First-principles data

[DFT-LDA] GaHg2CuSe4 (I-42m, tetragonal): calculated gap between filled and empty levels = 0.000 eV
[HISS] tetragonal barium tungsten oxide, neutral F interstitial, periodic cell with 24 atoms: calculated gap between filled and empty levels = 3.670 eV, net spin moment of the cell = 1 μB, largest spin moment on one atom = 0.668 μB
[DFT (PBEsol)] PbTe2 (Pa-3, cubic): calculated gap between filled and empty levels = 0.075 eV
[DFT-LDA] InSiTe3 (P-31m, trigonal), Rh atom occupying a Si lattice site, site fraction 1/6: calculated gap between filled and empty levels = 0.000 eV
[HSE06 hybrid DFT] Mg4Ac8Ni4O23N (P4mm) (remark: doubtful: the cell's symmetry or starting geometry may have kept it from a lower structure): calculated gap between filled and empty levels = 0.000 eV
[rVV10] Sn2ZrHfSe8 (P3m1, trigonal), Pb atom occupying a Sn lattice site (site 1 of 2), site fraction 1/6: calculated gap between filled and empty levels = 0.065 eV
[HSE06 hybrid DFT] Bi2Ni2HfMg (Fdd2, orthorhombic), neutral Hf self-interstitial, periodic cell with 24 atoms (remark: doubtful: the moment doesn't fit the electron count, so bands are partly filled on this k-mesh): calculated gap between filled and empty levels = 0.000 eV, net spin moment of the cell = 1.25 μB, largest spin moment on one atom = 0.492 μB
[HSE06 hybrid DFT] scheelite-type strontium molybdate(VI), Zn atom occupying a Mo lattice site, site fraction 1/8: calculated gap between filled and empty levels = 3.089 eV, net spin moment of the cell = 4 μB, largest spin moment on one atom = 0.836 μB
[HSE06 hybrid DFT] alpha-UH2O4, Pu atom occupying a U lattice site, site fraction 1/8: calculated gap between filled and empty levels = 2.853 eV, net spin moment of the cell = 2 μB, largest spin moment on one atom = 1.691 μB
[evGW@r2SCAN] cubic BaZrO3 (Pm-3m), Si substituting for O, 8.33% Si: calculated gap between filled and empty levels = 1.892 eV
[SCAN0] Ra2IrNiO6 (Fm-3m), Au substituting for Ni, 1 in 4 (remark: doubtful: the moment doesn't fit the electron count, so bands are partly filled on this k-mesh): calculated gap between filled and empty levels = 0.000 eV, net spin moment of the cell = 18.25 μB, largest spin moment on one atom = 1.811 μB
[HSE06 hybrid DFT] In2S2Te (I41md, tetragonal), P atom occupying a S lattice site, site fraction 1/12: calculated gap between filled and empty levels = 0.000 eV
[RS-DDH] NbAlMg4O8 (F-43m, cubic), neutral Nb-site vacancy, periodic cell with 56 atoms: calculated gap between filled and empty levels = 0.000 eV, net spin moment of the cell = 5 μB, largest spin moment on one atom = 0.839 μB
[DFT (PBEsol)] BaLaNO (Pca21), neutral La vacancy, 32-atom cell: calculated gap between filled and empty levels = 0.000 eV
[HSE06 hybrid DFT] PbBi2S4 (R-3m), neutral Pb-on-Bi antisite, 28-atom cell (remark: doubtful: a missing or small moment may come from starting with too little spin, or none): calculated gap between filled and empty levels = 0.000 eV
[DD-RSH-CAM] BaV2O6 (barium metavanadate) (C222, orthorhombic), P atom occupying an O lattice site (site 1 of 5), site fraction 1/18: calculated gap between filled and empty levels = 2.747 eV, net spin moment of the cell = 1 μB, largest spin moment on one atom = 0.499 μB
[DFT-LDA] 1T-titanium disulphide, F atom occupying a S lattice site, site fraction 1/18: calculated gap between filled and empty levels = 0.000 eV
[PBEsol+D3(BJ)] InTlCu2S4 (I-4, tetragonal), Sn atom occupying a Tl lattice site, site fraction 1/4: calculated gap between filled and empty levels = 0.000 eV
[r2SCAN0] Sn2Hf2S5Se3 (P3m1, trigonal), As atom occupying a S lattice site (site 4 of 5), site fraction 1/15: calculated gap between filled and empty levels = 0.000 eV
[r2SCANh] YAlCO (R-3m), neutral Al vacancy, 32-atom cell: calculated gap between filled and empty levels = 0.000 eV
[r2SCAN meta-GGA] ScAsS (P4/nmm, tetragonal): calculated gap between filled and empty levels = 0.000 eV
[HISS] Sr2CoB2O6 (C2/m), Lu substituting for Sr, 1 in 6 (remark: not the ground state): calculated gap between filled and empty levels = 3.087 eV, net spin moment of the cell = 8 μB, largest spin moment on one atom = 2.713 μB
[HSE06 hybrid DFT] RuSrP2O8 (C2/m, monoclinic): calculated gap between filled and empty levels = 1.973 eV, largest spin moment on one atom = 1.293 μB
[r2SCAN meta-GGA] Hg2Cd2SSe3 (P3m1, trigonal), As atom occupying a S lattice site, site fraction 1/4: calculated gap between filled and empty levels = 0.000 eV